DFT results

compound & space group & system & theory & remark & result \\
\hline
TiSi & Pnma & Pt migration by the vacancy mechanism, on Ti's site, paired with a vacancy of Ti, axes b < c < a & RPBE on r²SCAN geometries & not checked against measurements & impurity–vacancy binding energy (positive if attractive) 0.50 eV \\
bare h-La$_2$O$_3$(0001) & - & F atom (in F5Mo; bonded to Mo, and to 2 La of the surface; F-Mo 2.07 Å, F-surface La 2.70 to 2.71 Å) of reacted MoF6 (split into F5MoO (with O from the slab, on La) and F (on La)), coverage 0.83 per nm² & HSE06 ΔSCF on r²SCAN+rVV10 geometries & not checked against measurements; other products may be lower; a little less sure, as it converged slowly & F 1s binding energy shift relative to F bonded to Mo in gas-phase MoF$_6$ -3.41 eV \\
a single Cr adatom on Au(111) & - & - & r²SCAN+rVV10 & this method missed its lab check on metal adatoms & adatom binding energy relative to the free atom (negative = bound) -2.482 eV \\
scission of SiH$_3$N(CH$_3$)$_2$* into N(CH$_3$)$_2$* and SiH$_3$* on Si-terminated WSi$_2$ (112) in its tetragonal form, precovered with 14.5 F atoms per nm² & - & 1.24 nm² cell & harmonic transition-state theory on r²SCAN+rVV10//rev-vdW-DF2 & the same calculation in rev-vdW-DF2 missed its lab check on clean surfaces' barriers; the surface itself rearranges; the layer rearranges into a higher form than its reference, and a lower one may exist; the layer has a lower arrangement that the search missed; the barrier may be too high, as the path starts above the reactants' lowest state; may include a further rebuilding of the surface; may be too fast, as any rise to the separated fragments isn't counted & log₁₀ of the forward rate constant k$_f$ (s⁻¹) at 200 °C -14.0; log₁₀ of the forward rate constant k$_f$ (s⁻¹) at 300 °C -9.1; log₁₀ of the forward rate constant k$_f$ (s⁻¹) at 400 °C -5.7 \\
m-ZrO$_2$ (space group P21/c) with substitutional Ta at 6.25% of cation sites and N at 3.12% of anion sites & - & stress-free, one quasi-random Zr30Ta2O62N2 cell & r2SCAN & not checked against measurements & relative energy (polar Pca2_1 phase = 0) -56.7 meV per formula unit \\
amorphous 1:4:1 indium-gallium-zinc oxide & - & Ga atom (bonded to 4 O; 3.28 Å from the defect) at an O vacancy holding one H (charge +1; as H on metal; the missing O was bonded to 1 In, 1 Ga and 1 Zn; nearest metals Ga at 1.9 Å, In at 2.2 Å, Zn at 2.2 Å, Ga at 3.4 Å and Ga at 3.6 Å) & LAK on r²SCAN geometries & such values missed their lab check; a learned potential made the glass & C_Q (e²qQ/h) of ⁷¹Ga 17.4 MHz \\
Ga$_2$O$_3$ with an amorphous structure & - & O atom (bonded to 3 Ga; 2.70 Å from the defect) at an O vacancy with one H 2.5 Å away (charge -1; as H on metal; the missing O was bonded to 3 Ga; the metals nearest to the vacant site are Ga at 1.1 Å, Ga at 1.6 Å, Ga at 2.5 Å, Ga at 3.1 Å and Ga at 3.4 Å) & r2SCAN & such values missed their lab check; a learned potential made the glass; metals trap two of the electrons & C_Q(¹⁷O) 5.80 MHz; EFG tensor asymmetry 0.28 \\
otherwise unpassivated InSb(110) surface & - & reaction H* + H* → H2(g) (recombinative desorption) at two bonded surface atoms (In-H and Sb-H), 1.80 nm² cell & ωB97M-V//r²SCAN+rVV10 & not checked against measurements & energy change of reaction, final state = separated products -0.18 eV; ΔE$_{rxn}$ (adsorbed products, before desorption) -0.28 eV; energy needed to release the adsorbed product into the gas phase 0.10 eV \\
reaction SiH3CH3* → CH3* + SiH3* on Si-terminated CoSi2(111) precovered with 2.7 Me-amd per nm² & - & 1.49 nm² cell, Me-amd: N,N'-dimethylacetamidinate & rev-vdW-DF2 & the layer has a lower arrangement that the search missed; counts from the reactant's rearranged layer; the top may be too high, as its layer is in a higher form than the reactant's; the barrier may be too low, as DFT didn't follow the whole path & transition-state C–Si bond length for the bond being broken 2.57 Å; rigid-slab imaginary frequency at the first-order saddle point, given as a positive number 476 1/cm; net Bader charge on the adsorbate in the activated complex -0.40 e; ΔZPE‡ (forward) -0.11 eV \\
a-In-Zn-O (cation ratio In:Zn = 1:1) & - & Zn atom (bonded to 4 O and 1 H; to 5 O without the defect; 2.10 Å from the defect) at an O vacancy holding one H (charge -1; as H on metal; the missing O was bonded to 1 In and 3 Zn; nearest metals Zn at 2.2 Å, Zn at 2.2 Å, Zn at 2.2 Å, In at 2.3 Å and Zn at 2.7 Å) & HSE06 on r²SCAN geometries & such values missed their lab check; a learned potential made the glass; it may ionize in a larger cell; metals trap two of the electrons, and in HSE06 such forms are almost never as stable as charge +1; the sign means little, as η is near 1 & ⁶⁷Zn quadrupolar coupling constant C_Q -29.1 MHz \\
SiO$_2$ on the Si$_3$N$_4$ substrate in model 2 & - & N atom (bonded to 4 Si at 1.80 to 2.03 Å; 2.0 Å from the defect's centre; 5.5 Å into the amorphous Si3N4 from the other interface) at a Si dangling bond (backed by three N) (charge +1; 6.4 Å into the amorphous Si3N4 from the interface) in a stack & r²SCAN ΔSCF on HSE06 geometries & atoms' shifts narrowly missed their lab check; one small model of the interface & ΔBE(N 1s) vs. the interior mean of defect-free amorphous Si$_3$N$_4$ 2.03 eV \\
(001)-oriented SrTiO$_3$/SrZrO$_3$ perovskite superlattice & - & 3 and 1 cation planes in turn, stress-free, space group Pc, pseudocubic axes a ≤ b & r²SCAN+rVV10 & this method missed its lab check; the cell is polar, so this may be a frozen ferroelectric's response; its symmetry isn't settled; omits the quantum motion that keeps real SrTiO3 non-polar & frequency of the a-polarised soft phonon 25 1/cm; polar soft-mode frequency ω$_{SM}$ along b 25 1/cm; ω$_{soft}$ (E ∥ c) 152 1/cm; soft-mode fraction of the ionic dielectric constant along a 0.26; fraction of the b-axis ionic permittivity due to the soft mode 0.26; soft-mode share of the c-axis lattice permittivity 0.36 \\
a Si vacancy with added 2 H near the interface of Si4O5N2 on Si(001) & - & 3.4 Å into the Si from interface 1 & HISS & one site in one model; a nearby site is lower; a lower state of another sort isn't counted; a broken-symmetry spin state; not checked against measurements & energy required to remove 2 H as free atoms, with the charge staying at 0 6.65 eV; binding energy relative to 2 atomic H (positive if bound), Fermi level at the center of the Si bandgap 6.65 eV \\
a single Au adatom on Rh(111) & - & - & PBEsol & - & adatom–Rh bond length (shortest) at the lowest-barrier diffusion transition state 2.58 Å; h$_{TS}$ of the easiest hop (zero at the clean surface's outermost atom) 2.16 Å; QTAIM (Bader) charge at the saddle point of the lowest-barrier hop -0.15 e; unsigned Hirshfeld spin moment of the adatom in the transition state for the easiest hop 0.00 μB \\
crystalline InGaZnO$_4$ (R3m) at a substitutional V doping level of 1.4×10²¹/cm³ (Zn-site fraction 11.1%) & - & crystal with Ga and Zn in separate layers, periodic array of neutral dopants, at the undoped r2SCAN lattice, no spin-orbit coupling & r2SCAN & not checked against measurements & mean energy of the minority-spin V d level in the conduction band relative to the VBM 5.33 eV; E − E$_V$ at the bottom of the minority-spin V d conduction-band level 4.94 eV; top of the spin-minority V d states lying in the conduction band relative to the valence band maximum 6.02 eV; occupancy f of the V-d level in the CB (minority spin) 0.0 %; share on V of the minority-spin V d level in the conduction band 56 % \\
amorphous Ga-Zn oxide (Ga:Zn = 5:1) & - & Ga atom (with a share of the trapped electrons; neighbours O at 1.90, 1.94 and 1.95 Å; H at 2.07 Å; nearest metal Ga at 2.57 Å; 1.61 Å from the defect) at an O vacancy holding one H (charge -1; as H on metal; the missing O was bonded to 3 Ga; nearest metals Ga at 1.6 Å, Ga at 1.7 Å, Ga at 2.2 Å, Ga at 3.2 Å and Ga at 3.3 Å) & HSE06 ΔSCF on r²SCAN geometries & not checked against measurements; a learned potential made the glass; metals trap two of the electrons; without the cell's charged background, about 0.2 eV higher per unit of positive charge & Ga 2p chemical shift in binding energy, referenced to the average of all Ga sites in the defect-free film -0.33 eV \\